Simulation summary

zincite (zinc(II) oxide), substitutional technetium on the zinc site, charge +3, spin 1, about C3v symmetry, nucleus: Zn with 4 O at 1.90 to 2.24 Å, 3.11 Å from the atom with the most spin, mean of 3 alike by DD-PBE0 on HSE06 geometries -> quadrupole coupling eQVzz/h of ⁶⁷Zn 45.6 MHz, net spin on the atom (in its Voronoi cell) 0.008 electrons